At the r2SCAN with a full core hole level, an O atom (neighbours Zn at 1.88 Å (which has 3 O), Zn at 1.89 Å (4 O), Zn at 2.08 Å (4 O), In at 2.17 Å (5 O)) in low-density a-InGaZnO4 (ρ = 5.24 g/cm³) (defect-free, quenched sample 1, 1 eV broadening, energy scale calibrated to ZnO's measured peak) (remark: such values missed their lab check; a learned potential made the glass) shows an oxygen K-edge XAS onset (0.25 Mb cross-section threshold) of 532.44 eV, an intensity-weighted mean energy of the O K-edge absorption (528–548 eV) of 538.57 eV, an energy position of peak 1 of 2 in the O K-edge X-ray absorption near-edge structure of 534.2 eV and an O K-edge photoabsorption peak location (no. 2 of 2) of 536.1 eV.